First-principles data

α-cristobalite SiO2(101) with single silanols (one OH per surface Si) at 4.9 per nm², reaction O-Zr(C5H5)(NMe2)2* → O-ZrH(C5H5)(NMe2)* + MeN=CH2 (β-hydride elimination; following O-H* + ZrCp(NMe2)3 → O-Zr(C5H5)(NMe2)2* + HNMe2; the grafted Zr is bonded to one O of the surface), 1.63 nm² cell
functional: ωB97M-V//r²SCAN+rVV10 with a CCSD(T) cluster correction
remark: not checked against measurements
E_rxn to fully separated products: 2.33 eV
reaction energy with products still adsorbed: 1.67 eV
ΔE_des of the gaseous product: 0.65 eV

methylated silica glass (SiCOH) with three Si atoms per methyl group (simulation cell Si30C10O55H30), one Kr atom, at one cell's lowest site, centred 3.23 Å from the nearest atom of the undisturbed glass, closest contact Kr to H 3.25 Å, at rest
functional: r²SCAN+rVV10
remark: the glass is a bond-switching model
QTAIM charge of Kr: 0.01 e
maximum displacement d_max of any glass atom: 0.04 Å
host strain energy: 0.00 eV

aqueous conversion of [Ru(C6H12NO4)(H2O)2]²⁺ (octahedral, doublet, ligand bound by 2 alcohol OH, 1 amine N and 1 carboxyl O, protonated at coordinated alcohol O ×2) to [Ru(C6H12NO4)(H2O)3]²⁺ (octahedral, doublet, ligand bound by 1 alcohol OH, 1 amine N and 1 carboxyl O, protonated at alcohol O and coordinated alcohol O), balanced by liquid water; ligand, in any protonation state: bicinate
functional: LC-ωPBE-D3(BJ)/SMD//B3LYP-D4 with no outer waters
remark: not checked against measurements
ΔG° at 25 °C: 3.5 kJ/mol

zincblende GeSi, S_Ge, ordered model, charge +1, 1 unpaired electron, no free-carrier scattering, 1e20 defects/cm³
functional: r²SCAN + T-matrix and Boltzmann transport
remark: this method missed its lab check on dopants that give free carriers; leaves out scattering by the defect's spin or reorientation; rough, as its electronic state depends on the k-points; the real, disordered material conducts heat much less well; its structure depends on the supercell's size
k_L (T = 300 K, boundary scattering length 20 nm): 7.86 W/m-K
k_L (T = 300 K, boundary scattering length 100 nm): 15.8 W/m-K
k_L (T = 300 K, boundary scattering length 1000 nm): 27.6 W/m-K